DFT results

[GFN1-xTB (tight binding)] Ga4AlN5 (space group R3m, no. 160): lowest optical-branch frequency at the BZ center (negative for an imaginary mode) = 63.91 cm⁻¹
[r²SCAN] TaNb5Mo6Al4 (space group C2, no. 5), +2.4% biaxial strain in the (001) plane: maximum first-shell bond length around tantalum = 3.211 Å, strain along the (001) plane normal = -1.408 %
[PET-MAD-S 1.6+D3(BJ) (machine-learned potential)] Ag2LiCl2Br (space group P3m1), +1.5% biaxial strain in the (0001) plane: volume per atom = 20.8 A^3/atom
[LDA] AgCrSSe (space group R3m, no. 160), +0.5% uniaxial strain along [0001]: net magnetization = 0.75 μB per atom
[PBE] copper(II) telluride, nanosheet: electron work function = 4.50 eV
[PBEsol0] Hg4CdSeTe4 (space group R3m, no. 160): calculated bandgap energy = 0.48 eV
[HSE06@PBE] WMoS4, nanosheet: calculated direct band gap = 2.288 eV
[rVV10] SbGe2BiSe5 (space group P3m1, no. 156): volume per atom = 27.2 A^3/atom